Calculated properties

Compound  System  Functional  Remark  Total electron-impact ionization cross section at 50 eV [Å²]  Total electron-impact ionization cross section at 70 eV [Å²]  Total electron-impact ionization cross section at 100 eV [Å²]  Total electron-impact ionization cross section at 200 eV [Å²]  Total electron-impact ionization cross section at 500 eV [Å²]  Total electron-impact ionization cross section at 1000 eV [Å²]
gaseous Ti(OiPr)2  name: diisopropoxotitanium  binary-encounter-Bethe (BEB) theory on G0W0 levels//ωB97X-D3(BJ)  not checked against measurements  24.3  25.8  25.3  20.4  12.1  7.39